Computed values

Hf2W2C3 (No. 166), under uniaxial strain of +0.5% in the [0001] direction; r2SCAN; computed energy band gap 0.00 eV
titanium digermanide (TiGe2) (No. 139); optB88-vdW; electronic density of states near the Fermi level (within about 0.2 eV) 0.956 states/eV per atom; average band velocity magnitude at EF 4.146 10⁵ m/s; energy difference ΔE with respect to the Fddd phase 168.2 meV atom⁻¹
Cs3BrI2 (No. 139); r2SCAN; direction-averaged hole mass mh (harmonic mean) 1.355 m0
Ru4Pt2NiAl7 (No. 99), under uniaxial strain of -1.2% in the [110] direction; PBEsol; atomic volume 13.2 A^3/atom